Computed values

HfVInC (P-3m1) by PET-OMAD-S (machine-learned potential) => polycrystalline shear modulus in the Voigt-Reuss-Hill approximation 82.35 GPa, E_VRH 204.7 GPa, c11 246.7 GPa, c12 75.55 GPa, c13 79.49 GPa, c33 231.0 GPa
Al3PAs2 (Imm2) by PET-OMat-S (machine-learned potential) => polycrystalline shear modulus in the Voigt-Reuss-Hill approximation 41.39 GPa, E_VRH 104.1 GPa, νH 0.258, Vickers hardness HV from an empirical formula 6.250 GPa, longitudinal acoustic velocity (polycrystalline average) 6.293 km/s, S-wave velocity of the polycrystalline material 3.594 km/s